Computed values

PtRu3SiGe3 [Pm] was studied in SevenNet-l3i5 (machine-learned potential), where its compression modulus equals 175 GPa.

Within SevenNet-0+D3(BJ) (machine-learned potential), Al4Te2SeS [P3m1, #156] is found to have a compression modulus of 34 GPa.

Within SevenNet-0 (machine-learned potential), MgTiB4 [Pmmm] is found to have a compression modulus of 202 GPa.

Within PET-OMat-S (machine-learned potential), Cd2Zn2S3Se [P3m1] is found to have a compression modulus of 55 GPa.